Simulation summary

Q: What does rev-vdW-DF2 give for surface-bound Mo(PF3)6 on silicon-terminated Mo3Si(110)?
A: The maximum Mo-P bond length within the adsorbate is 2.38 Å and the maximum F-P bond length within the adsorbate is 1.58 Å.